Computed values

BeMgGe2P4 (No. 82), same cell size and shape as MgBeSi2P4; PET-OMat-S (machine-learned potential); C44: 54.22 GPa; Hill-averaged Poisson ratio: 0.298; polycrystalline longitudinal elastic wave velocity v_l: 6.628 km/s; transverse wave speed c_T in a polycrystalline solid: 3.554 km/s; θ_D^el: 442.8 K
HgCdTl4Te4 (No. 10); DFT-r2SCAN (remark: doubtful: it relaxed to a cell whose proportions differ from the given one's by over 8%); ΔH_f: -0.27 eV per atom
ordered Co3Si0.5Ge1.5 (No. 8), -1.2% uniaxial deformation along [001]; PET-OMAD-S (machine-learned potential); cell volume per atom: 12.0 Å³/atom
Cu3CaSiGe3O12 (No. 148); DFT-r2SCAN; ΔH_f: -1.79 eV per atom
TaHf2Si2Ge (No. 65); DFT-r2SCAN; cell volume per atom: 17.1 Å³/atom
CrIr2Sr3O9 (No. 63); PBE+U; cell volume per atom: 12.9 Å³/atom
ZnAg2Au3 (No. 65), -1.5% uniaxial deformation along [100]; PET-MAD-S 1.6 (machine-learned potential); E_strained − E_unstrained: 0.586 meV atom⁻¹; σ (uniaxial, tension positive): -0.709 GPa
Ca2Sr2NaB3N6 (No. 69); AM05; hole effective mass (harmonic mean over directions): 0.770 m0